Simulation summary

| crystal | symmetry | theory | result |
|---|---|---|---|
| CrTaO4 | I41md | r2SCAN+U | E(VB) − E(VB−1) in the spin channel of the valence-band maximum 0.08 eV |
| Ta3VB8 | P6/mmm | DFT (r2SCAN) | heat of formation -0.70 eV/atom |
| (PCl4)(Cl3) | P-421m | r2SCAN+rVV10 shifted to the HSE06 gap | direct absorption onset at α = 1 μm⁻¹ 3.92 eV; calculated E_onset − E_g 0.05 eV; direct absorption onset at α = 10 μm⁻¹ 4.00 eV; α_direct at λ = 589 nm 0.00 per μm; ideal solar cell efficiency for a 0.5 μm thick absorber with direct absorption only 0.1 % |
| SrV2(PO4)2·2H2O | C2/m | r2SCAN+U | minimum hydrogen–oxygen bond distance d_min 0.97 angstrom; minimum phosphorus–oxygen bond distance d_min 1.52 angstrom; minimum vanadium–oxygen bond distance d_min 2.12 angstrom; minimum strontium–oxygen bond distance d_min 2.61 angstrom |